r2SCAN+rVV10 with HSE06 band edges gives In4Te3(010) [Pnnm] with a PdSb2(110) [Pa-3] overlayer (remark: this method failed a lab check: a barrier's change between two metals on one substrate) a Schottky barrier Φ_n of 0.589 eV and a Schottky barrier Φ_p of -0.122 eV.